Zr₃AsTe₃ (P2₁/m, #11) by r²SCAN+rVV10 -> worst-axis ρ0λ 103 ×10⁻¹⁶ Ω m²
CaPd₄Al₈ (I4/mmm, #139) by DFT-r2SCAN -> formation energy per atom -0.70 eV/atom